When AlEt3 adsorbed on bare GaAs(110) (molecularly adsorbed at 0.74 per nm²) is calculated with r²SCAN+rVV10 (remark: partly dissociated, with a bond stretched by over 18%), the shortest bond from adsorbate Al to surface As is 2.52 Å, the shortest bond from adsorbate C to surface Ga is 2.07 Å and the largest change in Al-C bond length on adsorption is 0.358 Å.
We ran RPBE//r²SCAN+rVV10 on the etch step *ZnF2 + *O + HF(g) + HF(g) → *ZnF2-F + *O-H + HF(g), where F is shared with Zn and Zn (HF splitting its H-F bond over ZnF2 and O, with a second HF as the proton's relay) on wurtzite-structure ZnO(0001) fluorinated with 5.6 bridging F/nm² (simulation cell of 1.08 nm²) (remark: not checked against measurements; the polar slab has an unscreened field) and found that its co-adsorption energy of both molecules before reaction (negative if bound) is -0.97 eV and its reaction energy (from the separated reactants to the separated products, at the best site found) is -0.23 eV.
When the reaction HCHO* → CH2* + O* on Mo(110) precovered with 1.8 CH2CHCHCH2 per nm² (1.12 nm² cell) is calculated with rev-vdW-DF2 (remark: this method missed its lab check on clean surfaces' barriers; the layer has a lower arrangement that the search missed; any barrier to entering the layer is left out), the energy of the transition state relative to the gas-phase reactant is -1.98 eV.
When an N atom (in C8H25N4Sn; bonded to H, 2 C and Sn) of reacted Sn(NMe2)4 (turned into C8H25N4Sn (with H from the slab, on Hf and O)) on HfO2(-111) (monoclinic, hydroxylated, 2.3 terminal OH + 2.3 bridging OH + 2.3 H2O per nm²) (coverage 0.76 × 10¹⁴ cm⁻²) is calculated with PBEsol ΔSCF on r²SCAN+rVV10 geometries (remark: its lab check passed, but had no case like this; other products may be lower), the core-level N 1s binding energy (from the vacuum level of the adsorbate-free surface, calibrated to one measured line) is 404.84 eV.